DFT results

r2SCAN run on Si substituting for Cu at the Σ5 (310)[001] symmetric tilt grain boundary in fcc Cu, one Si atom per 0.20 nm² of boundary, pulled along its normal at 0 K with the lateral lattice held, 40-site bicrystal 3.6 Å across at its narrowest with boundaries 12 Å apart, strain counted from the clean bicrystal's length (remark: not fully relaxed) finished: maximum void radius under 15% tensile strain, atomic radii not subtracted = 2.8 angstrom, largest lateral relative displacement of neighbouring atom pairs at 15% strain = 1.8 angstrom